r2SCAN+rVV10 predicts that amorphous indium-germanium-arsenic-selenium (20 at.% In, 25 at.% Ge, 6 at.% As and 49 at.% Se) (remark: a learned potential made the glass) has a high-frequency dielectric constant of 11.5 and a total static dielectric constant of 21.7.
r2SCAN+rVV10 gives amorphous germanium-arsenic-selenium (27 at.% Ge, 38 at.% As and 35 at.% Se) (remark: a learned potential made the glass) a high-frequency dielectric constant of 10.2 and a total static dielectric constant of 14.0.
r2SCAN+rVV10 predicts that amorphous Hf51Zr29Y12Ti8 oxide (remark: a learned potential made the glass) has a high-frequency dielectric constant of 4.50 and a total static dielectric constant of 22.7.
r2SCAN+rVV10 gives amorphous phosphorus-selenium (11 at.% P and 89 at.% Se) (remark: a learned potential made the glass) a high-frequency dielectric constant of 7.55 and a total static dielectric constant of 10.4.
r2SCAN+rVV10 gives a-La<sub>33.6</sub>Al<sub>6.4</sub>O<sub>60</sub> (remark: a learned potential made the glass) a high-frequency dielectric constant of 4.04 and a total static dielectric constant of 24.1.
r2SCAN+rVV10 predicts that a-Zr<sub>24.7</sub>Al<sub>6.6</sub>Hf<sub>5.4</sub>La<sub>1.9</sub>O<sub>38</sub>N<sub>23.3</sub> (remark: a learned potential made the glass) has a high-frequency dielectric constant of 5.44 and a total static dielectric constant of 23.5.
r2SCAN+rVV10 gives a-In<sub>28.1</sub>Si<sub>9.9</sub>O<sub>62</sub> (remark: a learned potential made the glass) a high-frequency dielectric constant of 3.79 and a total static dielectric constant of 13.1.
r2SCAN+rVV10 gives a-Ta<sub>16.5</sub>Ti<sub>11</sub>Hf<sub>3.1</sub>O<sub>69.4</sub> (remark: a learned potential made the glass) a high-frequency dielectric constant of 4.71 and a total static dielectric constant of 23.2.
r2SCAN+rVV10 gives a-SiCN:H (46 at.% Si, 25 at.% C, 19 at.% N and 10 at.% H, ρ = 2.580 g/cm³) (remark: a learned potential made the glass) a high-frequency dielectric constant of 6.57 and a total static dielectric constant of 12.1.
r2SCAN+rVV10 gives a-Y<sub>14.5</sub>Si<sub>12.9</sub>Al<sub>11.8</sub>O<sub>51.7</sub>N<sub>9.1</sub> (remark: a learned potential made the glass) a high-frequency dielectric constant of 3.32 and a total static dielectric constant of 12.0.
r2SCAN+rVV10 predicts that a-Si<sub>22.3</sub>Al<sub>9.4</sub>Ti<sub>3.1</sub>O<sub>65.1</sub> (remark: a learned potential made the glass) has a high-frequency dielectric constant of 2.36 and a total static dielectric constant of 5.23.
r2SCAN+rVV10 predicts that a-Ta<sub>21.4</sub>Si<sub>6.2</sub>Ti<sub>2.1</sub>O<sub>70.2</sub> (remark: a learned potential made the glass) has a high-frequency dielectric constant of 3.76 and a total static dielectric constant of 13.7.
r2SCAN+rVV10 predicts that amorphous Hf63Si37 oxide (remark: a learned potential made the glass) has a high-frequency dielectric constant of 3.52 and a total static dielectric constant of 13.0.
r2SCAN+rVV10 gives amorphous Ga85Si15 oxide (remark: a learned potential made the glass) a high-frequency dielectric constant of 3.35 and a total static dielectric constant of 10.6.
r2SCAN+rVV10 gives a-SiCN:H (22 at.% Si, 18 at.% C, 21 at.% N and 39 at.% H, ρ = 2.007 g/cm³) (remark: a learned potential made the glass) a high-frequency dielectric constant of 3.71 and a total static dielectric constant of 5.75.
r2SCAN+rVV10 predicts that a-In<sub>19.2</sub>Hf<sub>9.2</sub>Zn<sub>5.4</sub>Sn<sub>4.6</sub>O<sub>61.7</sub> (remark: a learned potential made the glass) has a high-frequency dielectric constant of 4.35 and a total static dielectric constant of 19.0.
r2SCAN+rVV10 gives amorphous Si60K21Ca19 oxide (remark: a learned potential made the glass; the cells have voids) a high-frequency dielectric constant of 2.35 and a total static dielectric constant of 6.28.
r2SCAN+rVV10 predicts that a-Al<sub>23.5</sub>Hf<sub>6</sub>Zr<sub>6</sub>Si<sub>1.9</sub>O<sub>62.8</sub> (remark: a learned potential made the glass) has a high-frequency dielectric constant of 3.38 and a total static dielectric constant of 12.6.
r2SCAN+rVV10 predicts that amorphous Al82Hf18 oxide (remark: a learned potential made the glass) has a high-frequency dielectric constant of 3.12 and a total static dielectric constant of 10.6.
r2SCAN+rVV10 predicts that amorphous Si75Zr25 oxide (remark: a learned potential made the glass) has a high-frequency dielectric constant of 2.59 and a total static dielectric constant of 6.59.
r2SCAN+rVV10 gives amorphous As38Se62 (remark: a learned potential made the glass) a high-frequency dielectric constant of 8.36 and a total static dielectric constant of 12.9.
r2SCAN+rVV10 gives amorphous germanium-arsenic-sulfur (21 at.% Ge, 20 at.% As and 59 at.% S) (remark: a learned potential made the glass) a high-frequency dielectric constant of 5.40 and a total static dielectric constant of 7.53.
r2SCAN+rVV10 predicts that a-In<sub>24.4</sub>Ga<sub>15.6</sub>O<sub>60</sub> (remark: a learned potential made the glass) has a high-frequency dielectric constant of 4.20 and a total static dielectric constant of 16.0.
r2SCAN+rVV10 predicts that a-B<sub>26.9</sub>Al<sub>15.8</sub>O<sub>43.5</sub>N<sub>13.7</sub> (remark: a learned potential made the glass) has a high-frequency dielectric constant of 2.76 and a total static dielectric constant of 5.93.